First-principles data

formula, space group, case, functional, remark, result
beta-silicon nitride, #176, "Ta_i center, minimum-energy configuration at every charge state", HSE06, the supercell may bias an open shell's anisotropy; not checked against measurements, "lowest principal value of the defect elastic dipole, q = +1, Fermi energy at the valence-band maximum (expansion positive) 0.4 eV; intermediate principal value of the elastic dipole tensor (positive = expansive) for charge state +1, Fermi level at the VBM 7.1 eV; highest principal component of the elastic dipole tensor, P_max (charge state +1, Fermi level at the valence band maximum, positive for expansion of the host) 10.7 eV"
4H-silicon carbide, -, "F_C-P_Si associate, minimum-energy configuration at every charge state", r2SCAN, not checked against measurements, "lowest principal value of the defect elastic dipole, q = +2, Fermi energy at the valence-band maximum (expansion positive) -3.3 eV; intermediate principal value of the elastic dipole tensor (positive = expansive) for charge state +2, Fermi level at the VBM 4.9 eV; highest principal component of the elastic dipole tensor, P_max (charge state +2, Fermi level at the valence band maximum, positive for expansion of the host) 16.8 eV"
rhombohedral perovskite lanthanum aluminate, -, "V_La-V_O associate, minimum-energy configuration at every charge state", DD-r2SCAN, "rough, as the host's stress is far from linear; depends on the cell's size; not checked against measurements", "lowest principal value of the defect elastic dipole, q = +1, Fermi energy at the valence-band maximum (expansion positive) -4.3 eV; intermediate principal value of the elastic dipole tensor (positive = expansive) for charge state +1, Fermi level at the VBM 1.9 eV; highest principal component of the elastic dipole tensor, P_max (charge state +1, Fermi level at the valence band maximum, positive for expansion of the host) 12.2 eV"
diamond cubic silicon, #227, "B_Si-Mn_i associate, minimum-energy configuration at every charge state", DD-r2SCAN, -, "lowest principal value of the defect elastic dipole, q = +1, Fermi energy at the valence-band maximum (expansion positive) -6.6 eV; intermediate principal value of the elastic dipole tensor (positive = expansive) for charge state +1, Fermi level at the VBM -3.3 eV; highest principal component of the elastic dipole tensor, P_max (charge state +1, Fermi level at the valence band maximum, positive for expansion of the host) -3.3 eV"
monoclinic gallium oxide, -, "Ti_Ga-O_i associate, minimum-energy configuration at every charge state", HSE06, the pair may not be bound; the supercell may bias an open shell's anisotropy; not checked against measurements, "lowest principal value of the defect elastic dipole, q = +2, Fermi energy at the valence-band maximum (expansion positive) 7.7 eV; intermediate principal value of the elastic dipole tensor (positive = expansive) for charge state +2, Fermi level at the VBM 12.1 eV; highest principal component of the elastic dipole tensor, P_max (charge state +2, Fermi level at the valence band maximum, positive for expansion of the host) 12.6 eV"
B20 cobalt monosilicide, #198, Be_Co center, RPBE, not checked against measurements, "lowest principal value of the force dipole tensor (positive when it dilates the crystal) 0.2 eV; intermediate eigenvalue of the elastic dipole tensor (positive for lattice expansion) 0.2 eV; elastic dipole tensor, max. principal value (> 0 for expansion) 2.0 eV"
fluorite-type CoSi2, Fm-3m, "Mo on Co's site next to a vacancy of Co, in the lowest form on its migration path", PBEsol, not checked against measurements, "lowest principal value of the force dipole tensor (positive when it dilates the crystal) 3.0 eV; intermediate eigenvalue of the elastic dipole tensor (positive for lattice expansion) 7.5 eV; elastic dipole tensor, max. principal value (> 0 for expansion) 8.0 eV"
theta-Al2O3, C2/m, "interstitial F, in the lowest form on its migration path", PBEsol, not checked against measurements, "lowest principal value of the defect elastic dipole, q = -1, Fermi energy at the valence-band maximum (expansion positive) 8.0 eV; intermediate principal value of the elastic dipole tensor (positive = expansive) for charge state -1, Fermi level at the VBM 11.0 eV; highest principal component of the elastic dipole tensor, P_max (charge state -1, Fermi level at the valence band maximum, positive for expansion of the host) 16.4 eV"
cubic scandium oxide, -, "V_Sc center, minimum-energy configuration at every charge state", HSE06, the supercell may bias an open shell's anisotropy; not checked against measurements, "lowest principal value of the force dipole tensor at defect charge q = 0 (positive when it dilates the crystal) -3.1 eV; P2 (q = 0), elastic dipole tensor eigenvalue with P1 ≤ P2 ≤ P3 (positive for expansion) 7.5 eV; maximum eigenvalue of the elastic dipole tensor Pij for q = 0 (positive = expansive) 9.7 eV"
θ-tantalum nitride, -, Si_N center, RPBE, not checked against measurements, "lowest principal value of the force dipole tensor (positive when it dilates the crystal) 24.9 eV; intermediate eigenvalue of the elastic dipole tensor (positive for lattice expansion) 24.9 eV; elastic dipole tensor, max. principal value (> 0 for expansion) 27.0 eV"
zinc-blende AlAs, F-43m, "vacancy of Al, in its lowest form at each charge", r2SCAN, the same atoms are lower as another defect; the spin is unsure; not checked against measurements, "lowest principal value of the defect elastic dipole, q = +1, Fermi energy at the valence-band maximum (expansion positive) -1.0 eV; intermediate principal value of the elastic dipole tensor (positive = expansive) for charge state +1, Fermi level at the VBM 1.5 eV; highest principal component of the elastic dipole tensor, P_max (charge state +1, Fermi level at the valence band maximum, positive for expansion of the host) 1.5 eV"
bromellite (beryllium oxide), -, "V_O center, minimum-energy configuration at every charge state", r2SCAN, not checked against measurements, "lowest principal value of the force dipole tensor at defect charge q = 0 (positive when it dilates the crystal) -2.9 eV; P2 (q = 0), elastic dipole tensor eigenvalue with P1 ≤ P2 ≤ P3 (positive for expansion) -2.4 eV; maximum eigenvalue of the elastic dipole tensor Pij for q = 0 (positive = expansive) -2.4 eV"